Compound & Symmetry & Theory & MLIP-relaxed volume (no DFT relaxation) [Å³/atom] & E_f (MLIP energy and geometry, not DFT-relaxed) [eV atom⁻¹] & MLIP energy above competing phases (MLIP-relaxed structure, no DFT relaxation) [meV atom⁻¹] \\
\hline
Li2Lu2YNi2 & No. 65 & a learned potential, on a structure that the potential relaxed and DFT didn't & 21.08 & -0.149 & 134 \\
Zn2GaSbN4 & No. 82 & a learned potential, on a structure that the potential relaxed and DFT didn't & 12.41 & -0.158 & 55 \\
LiNb2N3 & No. 71 & a learned potential, on a structure that the potential relaxed and DFT didn't & 9.87 & -1.145 & 12 \\
CaAl4BC2 & No. 166 & a learned potential, on a structure that the potential relaxed and DFT didn't & 12.83 & -0.140 & 178 \\